First-principles data

formula; system; method; remark; Be 1s core-level shift with respect to Be_Ga in the -1 charge state [eV]
wurtzite gallium mononitride; pair made of the Be interstitial and a Cd-for-Ga substitution, charge +1, atom: Be with 3 N at 1.60 to 1.67 Å and 5 Ga at 2.22 to 2.55 Å, part of the defect; PBEsol ΔSCF on r²SCAN geometries; such values missed their lab check, which had only other elements; 1.89